First-principles data

According to SCAN+rVV10, Sr2Ta2O7 [C2/m] (on the lattice of Sr2Bi2O7) has a theoretical energy gap of 4.51 eV. Measurements on unstrained Sr2Ta2O7 (Cmcm) find a band gap of 4.5 eV.